## Na$_{2}$AuBi in Cmcm, #63
GGA-PBEsol results
ΔE$_{f}$: -0.34 eV per atom

## Hg$_{3}$ZnS$_{3}$Se in Pm, #6
mBJ results
electron band mass: 0.13 m0